Rb2SeS4 (C2); HSE06+D3; computed band gap: 2.33 eV
GaAl3As4 (P-43m), (100) surface; r2SCAN meta-GGA; surface energy: 1.22 J/m2
InAlSbAs (R3m), (10-11) surface; r2SCAN+rVV10; surface energy: 0.89 J/m2
Bi2Ge2S5 (P-3m1); vdW-DF3-opt2; computed band gap: 0.54 eV
InGaS2 (Pmn21); HSE06 hybrid DFT; computed least direct gap: 2.85 eV
CaAl3C2N (P6_3/mmc); r2SCAN meta-GGA; bulk modulus: 150 GPa
C38-type MnAlGe, (111) surface, slab: large; BEEF-vdW, on RPBE's structures; adsorption energy of H by BEEF-vdW: -0.40 eV; adsorption energy of S by BEEF-vdW: -1.75 eV; adsorption energy of H less that of S by BEEF-vdW: 1.35 eV
Sr14Ti15SnO45 (P4), non-spin-polarized; HSE06 hybrid DFT; computed band gap: 2.72 eV